Simulation summary

Compound, Space group, System, Functional, Density of states within about 0.4 eV of the Fermi level [states/eV per atom], Energy relative to the unstrained cell [meV/atom], "Mean in-plane stress, positive in tension [GPa]"
NbTi3O8, Pmm2, "+4.5% biaxial strain in the (100) plane, other dimensions held", GGA-PBEsol, 0.556, 54.33, 10.38